Computed values

GaAl6BN8 (space group P-4m2) by PBEsol → m_e* 0.42 m0
BaCuF4 (space group P4/mbm) by r2SCAN → m_e* 2.87 m0
K4IBrCl2F4 (space group Amm2) by LDA → m_e* 0.99 m0
K2CdGeTe4 (space group I-4) by r²SCAN+SOC → m_e* 2.40 m0
AlInLi2Se2S2 (space group C2) by r2SCAN → m_e* 0.26 m0
Cd2MnTe3 (space group P63mc) by HSE06 (remark: not the ground state) → m_e* 0.11 m0
PbRaSe2 (space group R-3m) by SOGGA → m_e* 0.21 m0
Hf2Sn2Se5S3 (space group Cm) by rev-vdW-DF2 (remark: doubtful) → m_e* 0.45 m0
GaInKNaF6 (space group F-43m) by MS1 → m_e* 0.73 m0
NaHHfF6 (space group P1) by r2SCAN → m_e* 0.64 m0
BeMg3Te4 (space group I-42m) by TASK → m_e* 0.38 m0
Cd7S4Se3 (space group Imm2) by r2SCAN → m_e* 0.13 m0
Zn3CdSe3Te (space group Pmm2) by r2SCAN → m_e* 0.11 m0
CuY3O6 (space group P2/m) by MS-PBEl → m_e* 1.43 m0
Bi3Li12Sb (space group Pm-3m) by PBEsol → m_e* 0.34 m0
LiKO (space group F-43m) by SOGGA → m_e* 0.45 m0
PdFrH (space group Cmcm) by PBEsol → m_e* 0.47 m0
HfLuSbO6 (space group P312) by AM05 → m_e* 0.43 m0
IrRbNaKH6 (space group F-43m) by MS1 → m_e* 0.49 m0
AlRbSe2 (space group I4/mcm) by mTASK → m_e* 0.45 m0
ZnHg2Sn2S5 (space group R3m) by HSE06 → m_e* 0.84 m0
W2Sr3O9 (space group R-3m) by SOGGA11 → m_e* 0.83 m0
Sc2InF7 (space group Cmmm) by r²SCAN+SOC → m_e* 2.49 m0
SiSbH (space group R3m) by rev-vdW-DF2 → m_e* 0.29 m0